MACE-MPA-0+D3(BJ) (machine-learned potential) gives SrNiSO6 (P312, trigonal) an isotropic shear modulus μ (Hill approximation) of 53.89 GPa, a Hill Young's modulus EH of 139.7 GPa, an elastic constant C11 of 251.3 GPa, an elastic constant C12 of 107.9 GPa, an elastic constant C13 of 52.83 GPa and an elastic constant C33 of 152.0 GPa. SOGGA gives Y6Si2PTe3 (C2/m, monoclinic) a DOS near EF (about ±0.4 eV) of 0.255 states/eV per atom.